NbNi4Al5 (space group P4/mmm, No. 123), neutral missing aluminum atom (v_Al) (site 3 of 3), supercell of 40 atoms by r²SCAN => density of states within about 0.4 eV of the Fermi level 0.459 states/eV per atom
(10-10) Sr2Ag3In6 surface (space group P-62m, No. 189), 21.9 Å thick by AM05 => work function 2.95 eV
MgIrZn (space group I4mm), (110) surface, 17.8 Å film by MS-B86bl (remark: doubtful: it includes the strain energy of another functional's geometry) => surface energy 1.54 J/m2
ordered Mg0.2Cd0.2Zn0.6O (space group Cm, No. 8), neutral missing oxygen atom (v_O) (site 5 of 5), supercell of 30 atoms by r²SCAN+rVV10 => calculated widest gap near the Fermi level 2.099 eV, calculated gap between filled and empty levels 2.099 eV
A15 V3Pd (space group Pm-3n, No. 223) by SevenNet-l3i5 (machine-learned potential) => formation energy -0.13 eV/atom
ordered GaTe0.375Se0.375S0.25 (space group Cm, No. 8) by HSE06+D3(BJ) => calculated widest gap near the Fermi level 1.544 eV, calculated gap between filled and empty levels 1.544 eV
(101) Y5PtZn4 surface (space group P4/mmm, No. 123), 13.8 Å thick by LDA => density of states within about 0.2 eV of the Fermi level 1.030 states/eV per atom
AmP (space group Fm-3m) by r²SCAN => density of states within about 0.4 eV of the Fermi level 2.034 states/eV per atom, spin polarisation near the Fermi level 96.01 %, largest spin moment on one atom 5.950 μB
BaTa2O6 (space group P-31m), (11-20) surface, 10.7 Å film by HSE06 => calculated band gap 5.68 eV; vs experiment: bulk BaTa2O6 (orthorhombic): band gap = 4.1 eV
(110) MgVO3 surface (space group Cmcm, No. 63), 14.0 Å thick by PBEsol => net magnetic moment 0.20 μB/atom
ordered Hf0.5Ti0.5VN2 (space group R3m, No. 160) by PBEsol => density of states within about 0.2 eV of the Fermi level 0.570 states/eV per atom, shear modulus (Hill average) 172.6 GPa, Young's modulus (Hill average) 435.4 GPa, elastic constant C11 513.7 GPa, elastic constant C12 171.1 GPa, elastic constant C13 218.7 GPa
ordered Cs0.5K0.5HBr2 (space group I422, No. 97) by vdW-DF3-opt2 => calculated band gap 4.33 eV
La2AgGa10 (space group C2/m, No. 12) by PET-OMAD-S (machine-learned potential) => formation energy -0.37 eV/atom
(100) RbNa2SbO4 surface (space group I-42m, No. 121), 8.9 Å thick by r²SCAN+D3(BJ)-ATM => calculated smallest direct gap 3.145 eV
V3C (space group Pnma), (010) surface, 16.4 Å film by r²SCAN+rVV10 => density of states within about 0.2 eV of the Fermi level 0.825 states/eV per atom
HfTaNiSi2 (space group C2/m, No. 12) by PBEsol => formation energy -0.82 eV/atom
LaTaGe (space group P4/nmm), (100) surface, 10.1 Å film by BEEF-vdW => density of states within about 0.2 eV of the Fermi level 1.087 states/eV per atom
Mg2RhAu (space group P4/mmm) by HSE06 => calculated band gap 0.00 eV
Sn2SeS (space group Pm) by PBEsol (remark: doubtful: it includes the strain energy of another functional's geometry) => energy of mixing from SnSe and SnS in the Cmcm structure 8.400 meV/atom
Ti2Pt3 (space group Cmcm), (001) surface, 9.2 Å film by HSE06 (remark: doubtful: it includes the strain energy of another functional's geometry) => surface energy 1.71 J/m2
LaTiAlGe2 (space group I-4m2) by mBEEF (remark: doubtful: it includes the strain energy of another functional's geometry) => formation energy -0.64 eV/atom
Hf2ZrNbN4 (space group P-6m2) by HISS => calculated band gap 0.00 eV
(010) Sr2GaSbP surface (space group P21/m, No. 11), 8.8 Å thick by r²SCAN-L => calculated band gap 0.87 eV
(11-20) Au2Zn3 surface (space group P-3m1, No. 164), 8.6 Å thick by PBEsol+D3(BJ) (remark: doubtful: it includes the strain energy of another functional's geometry) => surface energy 1.48 J/m2
RuPt2Ni2Al5 (space group P4mm, No. 99), tin replacing aluminum (Sn_Al) (site 2 of 5), 10% Sn substitution by LDA => density of states within about 0.4 eV of the Fermi level 0.393 states/eV per atom
(110) Ru2RhPt surface (space group P4mm, No. 99), 3.8 Å thick by r²SCAN => mean distance to the nearest neighbour 2.505 Å, distance between the film's outermost nuclei 1.937 Å, shortest distance between two atoms 2.444 Å
In2AlAs3 (space group P63mc, No. 186), neutral indium interstitial (In_i), supercell of 36 atoms by HSE06 => calculated widest gap near the Fermi level 0.630 eV, calculated gap between filled and empty levels 0.000 eV
(11-20) ordered Mg0.25Cd0.25Zn0.5Te surface (space group R3m, No. 160), 4.4 Å thick by r²SCAN => surface energy 0.25 J/m2
Co3AlSi5 (space group P-1, No. 2) by HSE06 => density of states within about 0.4 eV of the Fermi level 0.337 states/eV per atom
LaZnSi (space group P-6m2, No. 187) by AM05 (remark: doubtful: it includes the strain energy of another functional's geometry) => formation energy -0.59 eV/atom
Ti4C3Sb (space group P63/mmc, No. 194) by PBEsol => density of states within about 0.4 eV of the Fermi level 0.403 states/eV per atom
(100) KAuBr3 surface (space group C2/m, No. 12), 21.5 Å thick by PBEsol => surface energy 0.13 J/m2